Computed values

[PBE] Ge2BiSb3Te8, nanosheet, +0.75% in-plane biaxial strain: calculated E_gap = 0.2 eV